Simulation summary

| Compound | Space group | Case | Functional | Remark | Result |
|---|---|---|---|---|---|
| initially bare CoSi2(111), ending in a Si-Co-Si trilayer, after adsorbing 3.6 H per nm² | - | reaction H(g) → H(surface), 1.10 nm² surface cell | rev-vdW-DF2//r²SCAN+rVV10 | not checked against measurements | mean reaction energy (from zero up to this coverage) -2.92 eV |
| 16-formula-unit anatase TiO2 supercell with 1 Si substituted for Ti | - | space group P-4m2, zero stress, ideal anatase axes with a ≤ b | LDA | not checked against measurements | lattice constant a 3.722 Å; lattice constant b 3.722 Å; lattice constant c 9.431 Å; volume per formula unit 32.67 Å³ |
| MgO | - | boron on the magnesium site, charge 0, spin 1/2, about C3v symmetry, nucleus: O with 5 Mg at 1.96 to 2.06 Å, 2.76 Å from the atom with the most spin, mean of 3 alike | HSE | - | net p spin on the atom (in its PAW sphere) 0.021 electrons |
| pristine Mo(110) | - | thiophene adsorbed, 1.12 nm² supercell | r²SCAN+rVV10 | - | change in the cell's dipole moment on adsorption (positive if its positive end points outward) 0.38 e Å; change in work function on adsorption -0.65 eV; zero-point correction to the adsorption energy -0.07 eV; harmonic entropy of adsorption (250 °C, 1 bar) -184 J/(mol K) |
| gaseous WCl2Br2 | - | name: dibromodichlorotungsten | ωB97M-V//ωB97X-D3(BJ) | - | W 5d share of the orbital emptied by vertical ionization 62 %; Br 4p share of the orbital emptied by vertical ionization 19 %; Cl 3p share of the orbital emptied by vertical ionization 16 %; root-mean-square radius of the orbital emptied by vertical ionization 1.8 Å |
| NiSi2 | Fm-3m, #225 | copper interstitial | r²SCAN + defect scattering theory | not checked against measurements; the real crystal may never be dilute in its defects; may not be converged with the cell's size | residual resistivity in the dilute limit 3.87 μΩ cm per at.% |
| dissociation of adsorbed CH3CC into adsorbed CH2CC and H on Co(0001) | - | - | optB88-vdW//rev-vdW-DF2 | the same calculation in rev-vdW-DF2 missed its lab check | activation barrier from the adsorbed reactant 0.81 eV |
| gaseous TiMeCl | - | name: chloro(methyl)titanium | ωB97M-V//ωB97X-D3(BJ) | not checked against measurements; a ground state's spin is unsure | adiabatic electron affinity 0.97 eV; anion vertical detachment energy 1.02 eV |
| EtI adsorbed on amorphous SiO2 with 4.1 OH per nm² | - | adsorbed without dissociation, 0.69/nm² | r²SCAN+rVV10 | one small patch, and a learned potential made the glass; the surface is metastable, as it has a lower form | deformation energy of the surface 0.11 eV; deformation energy of the adsorbate 0.01 eV; interaction energy of the deformed adsorbate and surface -0.87 eV; nonlocal dispersion term of the adsorption energy -0.34 eV |
| low-density a-InGaZnO4 (ρ = 4.75 g/cm³) | - | Ga atom (bonded to 4 O; 3.98 Å from the defect) at an O vacancy (charge +2; the missing O was bonded to 1 In, 1 Ga and 1 Zn; nearest metals In at 2.3 Å, Zn at 2.4 Å, Ga at 2.7 Å, Zn at 2.9 Å and Zn at 3.5 Å) | r²SCAN | such values missed their lab check; a learned potential made the glass; includes a lasting rearrangement of the glass | quadrupole coupling C_Q of ⁷¹Ga -17.3 MHz; field-gradient asymmetry η 0.22 |
| alpha-Al2O3 | R-3c | As on O's site | HSE | a further charge may be stable; not checked against measurements | highest stable charge 5 e; lowest stable charge -1 e |
| the gas-phase dissociative electron attachment e⁻ + In(dmae) → In⁻ + dmae | - | dmae: 2-dimethylaminoethoxo | r²SCAN-D4//ωB97X-D3(BJ) | not checked against measurements; an atom's spin-orbit lowering may be too small | thermochemical threshold energy at 0 K 3.09 eV |
| a-Al2O3/a-Si3N4 stack | - | Si atom (bonded to 3 N at 1.69 to 1.73 Å and 1 O at 1.76 Å; 0.2 Å into the amorphous Si3N4 from the interface) in a stack | HSE06 ΔSCF | atoms' shifts narrowly missed their lab check; one small model of the interface; the frozen core made Si's shifts 12% too large in test molecules | core-level Si 2p binding-energy shift (relative to the mean line inside the amorphous Si3N4) 0.24 eV |
| interstitial H in amorphous In-Ga oxide (In:Ga = 1:2) | - | 180-atom sample no. 7 | HSE | a learned potential made the glass; not checked against measurements; the RPA puts such levels lower in energy | transition level below conduction band (+1/-1, between each charge's most stable site, counting only the hydride at -1) -0.70 eV; transition level below conduction band (+1/-1, between each charge's most stable site) -0.50 eV |
| gaseous Sn(SH) | - | name: (sulfanyl)tin | binary-encounter-Bethe (BEB) theory on Hartree-Fock orbitals with an ωB97M-V threshold | not checked against measurements | peak total electron-impact ionization cross section 9.21 Å²; electron energy at the peak of the ionization cross section 50 eV |
| amorphous-phase Ga2O3 | - | Ga atom (bonded to 4 O at 1.78 to 1.89 Å), melt-quench model no. 1, without defects | HSE06 on r²SCAN geometries | such values missed their lab check; a learned potential made the glass | quadrupole coupling C_Q of ⁷¹Ga -24.8 MHz |
| the gas-phase ion-pair formation e⁻ + SnMeEt → SnEt⁺ + CH3⁻ + e⁻ | - | - | ωB97M-V//ωB97X-D3(BJ) | not checked against measurements | thermochemical threshold energy at 0 K 8.98 eV |
| gaseous ZnEt(iBu) | - | name: ethyl(isobutyl)zinc | B2GP-PLYP-D3(BJ)//ωB97X-D3(BJ) | - | vertical ionization energy 8.48 eV |
| bixbyite In2O3 | - | pair made of aluminum on the indium site and carbon on the oxygen site, net charge +2, at the In lattice position having 6 O atoms 2.13 to 2.23 Å away | r²SCAN | such values missed their lab check | initial-state O 1s binding-energy shift from the perfect crystal (one atom 3.5 Å from the defect's centre, the higher in value of 2 sorts there) 0.80 eV; initial-state O 1s binding-energy shift from the perfect crystal (one atom 3.8 Å from the defect's centre) 0.90 eV; initial-state O 1s binding-energy shift from the perfect crystal (one atom 4.0 Å from the defect's centre) 0.65 eV |
| ionizing collision of an electron with a free ZnCl2(OH2) molecule producing ZnCl(OH2) + Cl⁺ + 2e | - | - | CCSD(T)//ωB97X-D3(BJ) | not checked against measurements | thermochemical threshold energy at 0 K 17.54 eV |
| α-AlF3(01-12) at its sixfold site | - | ligand transfer F* + Si(CH3)4 → CH3* + SiF(CH3)3, which hands CH3 to a top Al atom (originally bonded to 6 F), 1.92 nm² cell | HSE06-D3(BJ)//r²SCAN+rVV10 | not checked against measurements | adsorption energy before reaction (negative if bound) -0.89 eV; reaction energy (from the separated reactants to the adsorbed products, before desorption) 0.33 eV; reaction energy (from the separated reactants to the separated products, in the surface's lowest form found) 0.44 eV |
| interstitial hydrogen in amorphous indium gallium oxide (In:Ga = 1:1) | - | sample #6 (180 atoms), Fermi level at the CBM, relative to ½H2 | HSE06 (relaxed in HSE06) | a learned potential made the glass; not checked against measurements; includes a lasting rearrangement of the glass | formation energy at the most stable site (charge -1, as a hydroxyl beside two trapped electrons) 0.36 eV |
| C dangling bond on a top-layer C_Si antisite back-bonded to three C atoms near the polar-face SiO2/4H-SiC interface (model 4) | - | 0.9 Å into the 4H-SiC from interface 1, the Si face, (0001), of 4H-SiC against SiO2, total charge 0, reaction: C-H → bare C + H on a nearby anion | RPBE + transition-state theory with a kT/h prefactor | one path at one site in one model; the same calculation in HSE06 missed its lab check | log10 of the zero-point-corrected forward rate per second (at 125 °C) -34.5; log10 of the zero-point-corrected forward rate per second (at 400 °C) -14.9 |
| an isolated pair of neutral C and Pt atoms | - | lowest electronic state found, relative to the separate atoms | scalar-relativistic PBE0 | not checked against measurements; lacks spin-orbit coupling, which matters here | interaction energy (0.8 Å apart) 126.2 eV; interaction energy (0.9 Å apart) 69.69 eV; interaction energy (1 Å apart) 37.27 eV; interaction energy (1.1 Å apart) 18.25 eV; interaction energy (1.2 Å apart) 6.965 eV; interaction energy (1.3 Å apart) 0.332 eV |
| the gas-phase reaction Zn(allyl)Me → ZnMe + allyl | - | - | a collision-limit estimate on PBE0-D3(BJ) | not checked against measurements | log10 of an upper bound on the high-pressure rate constant in s⁻¹ (200 °C) -7.5; log10 of an upper bound on the high-pressure rate constant in s⁻¹ (300 °C) -3.1; log10 of an upper bound on the high-pressure rate constant in s⁻¹ (400 °C) -0.1 |
| gaseous Ti(OtBu) | - | name: (tert-butoxo)titanium | PBE0-D3(BJ)//ωB97X-D3(BJ) | not checked against measurements | anion vertical detachment energy 0.69 eV |
| gas-phase dissociative ionization e⁻ + Nb(NMe2)5 → Nb(NMe2)4⁺ + NMe2 + 2 e⁻ | - | - | B2GP-PLYP-D3(BJ)//ωB97X-D3(BJ) | not checked against measurements | thermochemical threshold energy at 0 K 6.99 eV |
| aminated m-HfO2(001) with 3.8 bridging NH2/nm² and 3.8 bridging OH/nm² | - | Cl atom (in ClMoO2; bonded to Mo; accepting an H bond from N) of the adsorbed product of the step N-H* + MoO2Cl2 → N-MoO2Cl* + HCl, adsorbed at an areal density of 0.95/nm² | r²SCAN ΔSCF on r²SCAN+rVV10 geometries | its lab check passed, but had no case like this; the surface is metastable, as it has a lower form; the product may have lower forms | core-level Cl 2p3/2 binding energy (from the vacuum level of the adsorbate-free surface, calibrated to one measured line) 202.95 eV |
| reaction Ir(CH2CHCHCH2)* + O* → Ir* + CH2CHCHCH2O* on Ir(211) | - | - | harmonic transition-state theory on optB88-vdW//rev-vdW-DF2 | the same calculation in rev-vdW-DF2 missed its lab check on barriers; the saddle is only one stage's, and another may be higher; a much lower path may exist; DFT didn't follow the whole path | log10 of the forward rate constant in s⁻¹ (200 °C, per site at unit coverages) -17.3; log10 of the forward rate constant in s⁻¹ (300 °C, per site at unit coverages) -12.1; log10 of the forward rate constant in s⁻¹ (400 °C, per site at unit coverages) -8.4; log10 of the backward rate constant in s⁻¹ (300 °C, per site at unit coverages) -4.8 |
| ZrSi2 | Cmcm, #63 | random substitution of zirconium by silicon, c = 2.9/100 per lattice site, or 9% relative to Zr sites only | GGA-PBEsol | many defects may have changed form on relaxing | density 4.80 g/cm³; volume change from the perfect crystal with as many sites (uncertain by 0.5 points or more) 0.3 % |
| reactant complex of the gas-phase ligand exchange Pt(MeCp)(CH3)3 + AlCl3 → Pt(CH3)3Cl + Al(MeCp)Cl2 | - | singlet spin state | PW6B95-D3(BJ)//ωB97X-D3(BJ) | not checked against measurements | enthalpy at 298 K relative to the separated reactants -74.8 kJ/mol |
| pristine (001) facet of C54-type TiSi2 | - | C atom (in C2H6NSn; bonded to 3 H and N) of reacted Sn(NMe2)4 (split into C2H6NSn (on Si and Ti), 2 × C2H6N (on Ti) and C2H6N (on Si)), adsorbed at an areal density of 0.64/nm² | r²SCAN ΔSCF on r²SCAN+rVV10 geometries | not checked against measurements; the thin slab distorts; the surface is metastable, as it has a lower form; other products may be lower; the hole is probably overscreened in this small cell; a charge-transfer final state, so the main line may lie higher | core-level C 1s binding-energy shift (relative to C bonded to 3 H and N in gaseous Sn(NMe2)4, after adding the adsorbate-free surface's work function) -1.19 eV; final-state (screening) part of the C 1s shift (relative to C bonded to 3 H and N in gaseous Sn(NMe2)4, after adding the adsorbate-free surface's work function) -1.66 eV |